crystal & space group & method & mean Bader basin volume (Pd) [Å³] & mean Bader basin volume (Cl) [Å³] \\
\hline
monoclinic palladium trichloride & C2/c & r2SCAN & 13.9 & 26.2 \\